compound, symmetry, system, functional, magnetic-ion share of the DMFT DOS at the gap edge where that share is smaller (0 if gapless or if a wide band sets the gap) [%]
CuSiO₃, "Pmma, orthorhombic", "double counting: following, bands: r2scan, kelvin: 600", r²SCAN+DMFT at 600 K, 57